DFT results

Al5N2PAs2 (R3m)
functional: PET-OMAD-S (machine-learned potential)
lowest optical-branch frequency at the BZ center (negative for an imaginary mode): 49.10 1/cm

ordered Ga0.25Al0.75N (P-43m), biaxial ε_∥ = +0.75%, (111) plane
functional: DFT-r2SCAN
energy difference ΔE with respect to the unstrained lattice: 1.729 meV atom⁻¹
average in-plane normal stress (+ tensile, − compressive): 3.696 GPa

RbYIn2F6 (R3)
functional: DFT-PBEsol
remark: doubtful
V/N: 21.2 Å3/atom

Os3As2 (P-3m1), +3% shear strain between [0001] and [11-20]
functional: HISS
calculated band gap: 0.00 eV

RbAgTe (P6_3/mmc)
functional: MN15
calculated minimum direct band gap: 2.254 eV

K4OBrI (I4mm)
functional: DFT-HSE06
V/N: 33.9 Å3/atom

Nb10CoRh (C2/m)
functional: PET-OMat-S (machine-learned potential)
lowest optical-branch frequency at the BZ center (negative for an imaginary mode): 50.91 1/cm

CdHg2Te3 (Cmc2_1)
functional: Stillinger-Weber (force field)
lowest optical-branch frequency at the BZ center (negative for an imaginary mode): 41.79 1/cm

TiAuAl (F-43m)
functional: BEEF-vdW
remark: doubtful
orientationally averaged effective hole mass (harmonic average): 1.862 m_e

Na2TlAsSe4 (I-42m)
functional: DFT-HSE06
V/N: 29.7 Å3/atom

aluminum thiophosphate (AlPS4) (I-4)
functional: rev-vdW-DF2
orientationally averaged effective hole mass (harmonic average): 0.885 m_e
G_Hill: 18.32 GPa
VRH-averaged elastic modulus E: 45.31 GPa
elastic stiffness c11: 51.18 GPa
elastic stiffness c12: 3.79 GPa

Sr4SbBiO (I4mm)
functional: DFT-PBEsol
orientationally averaged effective hole mass (harmonic average): 0.233 m_e
G_Hill: 26.63 GPa
VRH-averaged elastic modulus E: 65.38 GPa
elastic stiffness c11: 85.86 GPa
elastic stiffness c12: 22.87 GPa